Simulation summary

Q: What does LDA give for the (110) surface of Ru2Al3 [I4/mmm] (6.5 Å film)?
A: The WF is 4.8 eV.